First-principles data

r2SCAN gives monoclinic Pb8Ti8O23 [Pm] a shear modulus of 38 GPa and a Young's modulus of 94 GPa.

r2SCAN, without spin-orbit coupling, at 300 K predicts that Ca2Ge [Pnma] has a density-of-states mass of the electrons of 0.40 mₑ and a density-of-states mass of the holes of 0.84 mₑ.